* triclinic SrCaPd2CuGe3 in P1, no. 1: PET-OMat-S (machine-learned potential) transverse speed of sound in a polycrystal 2.038 km/s, elastic Debye temperature 247.8 K
* tetragonal silver gold vanadium selenide AgAu2VSe4 in P-42m, no. 111: rSCAN volume 28.1 Å³/atom
* triclinic strontium silver bismuth fluoride SrAg2BiF8 in P-1, no. 2, neutral bismuth antisite on the silver site (BiAg), calculated in a cell of 36 atoms: r2SCAN mean outward shift of the defect site's first shell of neighbours 0.047 Å, largest shift of a host atom 0.365 Å
* RuAg2Zn5 in C2/m, Ga substituting for Zn (next to 4 Ru and 8 Zn), 1 in 20: PBEsol substitution energy -0.03 eV
* HfNb2WC3 in R3m, Zr substituting for Nb (3-fold site), 1 in 14: PBEsol density of states within about 0.4 eV of the Fermi level 0.376 states/eV per atom
* tetragonal Y2HfGa2 intermetallic in P4/mbm, no. 127, (100) surface plane, thickness t = 14.5 Å: HSE06 work function 3.22 eV
* ScGeTe in P4/nmm, (100) surface, 5.7 Å film: r²SCAN+SOC (remark: doubtful) density of states within about 0.2 eV of the Fermi level 0.550 states/eV per atom
* trigonal barium zirconium titanium oxide Ba3Zr2TiO9 in P-3m1, no. 164, rubidium dopant on a barium site (RbBa) (site 2 of 2), 1 out of 9: PBEsol lattice constant a 5.811 Å, lattice constant c 7.115 Å, mean distance from the doped site to its 12 nearest neighbours 2.965 Å, change in volume per atom 0.098 %
* beta-LiSn in I41/amd, no. 141, (001) surface plane, thickness t = 17.1 Å: r²SCAN+SOC density of states within about 0.2 eV of the Fermi level 0.361 states/eV per atom
* tetragonal yttrium rhodium phosphide YRhP in I41md, no. 109: HISS density of states within about 0.4 eV of the Fermi level 0.356 states/eV per atom
* monoclinic potassium silver gold sulfide K2AgAuS2 in C2/m, no. 12, (010) surface plane, thickness t = 12.6 Å: r²SCAN+D4 ionization energy 4.78 eV
* Bi2O2Te in I4/mmm: LDA density of states within about 0.4 eV of the Fermi level 0.075 states/eV per atom
* trigonal thallium cobalt bismuth chloride TlCoBiCl6 in P312, no. 149, (11-20) surface plane, thickness t = 6.7 Å: PBEsol+DMFT largest lasting moment of a d shell in the paramagnet 2.882 μB, largest instantaneous moment of a d shell 2.903 μB
* CsLiHgF6 in P312: r2SCAN lattice constant a 5.418 Å, lattice constant c 6.601 Å
* monoclinic La2PtGa intermetallic in P21/m, no. 11, (100) surface plane, thickness t = 17.1 Å: HSE06 work function 3.13 eV
* CaZnPb in P63mc: PBEsol volume 24.1 Å³/atom